Cl on O's site in amorphous InGaZnO4 of low density (5.24 g/cm³) was studied in DD-PBE0 (remark: a learned potential made the glass; not checked against measurements; some of its traps are shallow in r2SCAN, and may ionise in a larger cell), where its transition energy E(+1/-1), standard deviation over sites equals 0.22 eV.